Simulation summary

When F on C's site in 4H-SiC (P63mc) (4H polytype, hexagonal (h) C site, charge +1, F relaxed off the site, no free-carrier scattering, 1e20 defects/cm³, 300 K, relaxation-time approximation) is calculated with PBEsol (partly with r2SCAN force constants) + T-matrix and Boltzmann transport (remark: the same calculation in r2SCAN missed its lab check on dopants that give free carriers; the defect's scattering is probably a little low; from a small supercell, whose images affect the defect strongly; rough, as an atom is too loosely held to be harmonic), the upper cutoff frequency for 50% of the cumulative phonon thermal conductivity is 2.6 THz and the Λ<sub>ph</sub> at 50% cumulative κ<sub>ph</sub> is 1100 nm.

When the elementary step CH<sub>2</sub>OH* + * → CH<sub>2</sub>* + OH* on Ru(0001) is calculated with rev-vdW-DF2, the TS C···O distance (bond cleavage) is 2.08 Å, the magnitude of the imaginary vibrational wavenumber at the saddle point, slab kept rigid is 358 cm^-1, the net Bader charge of the adsorbate at the transition state is -0.57 e and the change in forward activation energy on including zero-point energy is -0.12 eV.

When a Zn atom (bonded to 5 O; to 3 O without the defect; 2.26 Å from the defect) at an O vacancy holding one H (charge +1; as H on metal; the missing O was bonded to 1 In and 3 Zn; nearest metals Zn at 1.9 Å, Zn at 2.3 Å, In at 2.6 Å, Zn at 2.9 Å and Ga at 3.2 Å) in amorphous InGaZnO4 (cooled at 270 K/ps) is calculated with HSE06 on r2SCAN geometries (remark: such values missed their lab check; a learned potential made the glass; includes a lasting rearrangement of the glass), the ⁶⁷Zn quadrupolar coupling constant C_Q is 28.6 MHz.

When the reaction Hf(NMe2)4 → Hf(NMe2)3* + NMe2* (Hf(NMe2)4 = tetrakis(dimethylamido)hafnium) at a full inhibitor layer of hexanethiol (bound by HexSH → C6H13S* + ½ H2; 6.1 per nm²), less one molecule per cell, on bare Cu(111) slab (in-plane cell area 1.48 nm², pressure of the gas 10 Pa) is calculated with transition-state theory on r2SCAN+rVV10 (remark: not checked against measurements; a surface atom is drawn up, over an unknown barrier; from a constrained structure, not a true saddle; its electronic state is in doubt; the final products' energy is unknown; with estimated vibrations), the log10 of the net turnover frequency in s⁻¹ at 150 °C, neglecting competing reactions is -53.8, the log10 of the net turnover frequency in s⁻¹ at 250 °C, neglecting competing reactions is -44.5 and the log10 of the net turnover frequency in s⁻¹ at 350 °C, neglecting competing reactions is -38.2.

We ran HSE06 hybrid DFT on hydrogen interstitial (H_i) in amorphous Ga-Zn oxide with Ga:Zn = 5:1 (E<sub>F</sub> = E<sub>CBM</sub>, μ = ½E(H<sub>2</sub>)) (remark: a learned potential made the glass; not checked against measurements) and found that its standard deviation of the formation energy over sites, charge state +1 is 0.21 eV and its σ(E<sub>form</sub>) over sites (q = -1, hydride only at q = -1) is 0.31 eV.

When W in an interstitial position in monoclinic HfO<sub>2</sub> (charge -3, spin 1/2, about C1 symmetry, nucleus: Hf with 7 O at 2.10 to 2.27 Å and 1 W at 2.57 Å, 2.57 Å from the atom with the most spin) is calculated with HSE06 hybrid DFT (remark: hardly checked against measurements for such a metal; this charge is never the stable one; the isotropic part lacks core polarization), the ¹⁷⁷Hf A-tensor eigenvalue of smallest magnitude is 33.0 MHz, the intermediate-magnitude principal value of the ¹⁷⁷Hf hyperfine tensor is 39.2 MHz and the largest-magnitude principal value of the ¹⁷⁷Hf hyperfine tensor is 55.5 MHz.

When the reaction CHCHC* → CHC* + CH* on Si/Ti-terminated C54-TiSi2(131) (axes a < b < c) is calculated with optB88-vdW//rev-vdW-DF2 (remark: the same calculation in rev-vdW-DF2 missed its lab check), the reaction barrier measured from the adsorbed reactant is 1.19 eV.

When a S-for-O substitution adjacent to a P-for-Si substitution in α-quartz SiO<sub>2</sub> (C1 geometry, q = -1) is calculated with RPBE at r2SCAN's lattice (remark: further local modes may be missing), the average P–O bond length over 3 bonds to the defect P is 1.693 Å.

We ran r2SCAN meta-GGA on an In atom (bonded to 5 O at 2.05 to 2.44 Å) in amorphous In-Ga-Zn oxide (In:Ga:Zn = 1:3:6) (defect-free, quenched sample 3) (remark: such values missed their lab check, which had only other elements; a learned potential made the glass) and found that its indium-115 quadrupolar coupling C_Q is -374 MHz and its electric field gradient asymmetry parameter is 0.41.

When the reaction C6H6 → C6H5* + H* (by C-H scission, with the H going to the surface's N) on bare TiN(100) (1.16 nm² cell) is calculated with RPBE//r2SCAN+rVV10 (remark: r2SCAN+rVV10 missed its lab check on barriers; its electronic state is in doubt), the surface reaction barrier starting from the adsorbed state is 1.27 eV and the transition-state energy relative to the separated reactants is 1.68 eV.

We ran r2SCAN with HSE06 band edges + a polaron self-interaction correction on Sc on Hf's site in HfZrO4 (Cmmm) (in the growth that favours it most, with chemical potentials relative to the elements of -8.01 eV for Sc and -9.21 eV for Hf) (remark: the host itself is unstable; the chemical potentials are unsure; not checked against measurements) and found that its charge-state 0 formation energy (E<sub>F</sub> at the VB maximum) is 1.67 eV.

We ran ωB97M-V//ωB97X-D3(BJ) on the gas-phase dissociative ionization e⁻ + HfCp(NMe2) → HfCp + NMe2⁺ + 2 e⁻ (remark: not checked against measurements; spin-contaminated; a ground state's spin is unsure; the ion is taken intact, though it has a lower isomer) and found that its thermodynamic energy threshold E<sub>thr</sub> at 0 K is 12.67 eV.

We ran RPBE//rev-vdW-DF2 on the reaction IrCp(CO)2* → IrCp(CO)* + CO* on Ir(211) (remark: a pose with a barely broken bond is lower; it probably has a faster way to split) and found that its reaction barrier measured from the adsorbed reactant is 0.02 eV.

We ran r2SCAN+rVV10 on dimethylbis(methylcyclopentadienyl)hafnium adsorbed on a-Al<sub>2</sub>O<sub>3</sub> (7.2 OH/nm²) (supercell area of 2.22 nm²) (remark: includes a surface proton's move; one patch of a glass that a learned potential made; the slab has a lower form) and found that its change in the surface-normal dipole moment per cell on adsorption, positive if its positive end is on the vacuum side is -0.28 e Å, its ZPE correction to E<sub>ads</sub> is 0.04 eV and its harmonic adsorption entropy at 250 °C and 1 bar is -193 J/(mol K).

We ran LAK on r2SCAN geometries on a Zn atom (neighbours O at 1.97, 2.02, 2.03, 2.22 and 2.35 Å; H at 1.88 Å; nearest metal Zn at 2.99 Å; 1.88 Å from the defect) at interstitial H (charge 0; as H on metal; nearest metals Zn at 1.8 Å, Zn at 1.9 Å, Zn at 2.9 Å, Zn at 2.9 Å and Ga at 3.2 Å) in non-crystalline In–Ga–Zn oxide with [In]:[Ga]:[Zn] = 1:1:4 (remark: a learned potential made the glass; the isotropic part lacks core polarization; this form is never the stable one in HSE06) and found that its isotropic ⁶⁷Zn hyperfine coupling constant is -38.5 MHz, its principal ⁶⁷Zn hyperfine coupling constant of smallest magnitude is -29.3 MHz, its ⁶⁷Zn hyperfine coupling A<sub>yy</sub> (intermediate-magnitude principal value) is -37.3 MHz and its largest-magnitude ⁶⁷Zn A-tensor principal component is -49.0 MHz.

We ran PBE0-D3(BJ)//ωB97X-D3(BJ) on the gas-phase dissociative electron attachment e⁻ + RhCp(C2H4)2 → Rh(C2H4)2⁻ + Cp (remark: not checked against measurements) and found that its thermodynamic energy threshold E<sub>thr</sub> at 0 K is 2.36 eV.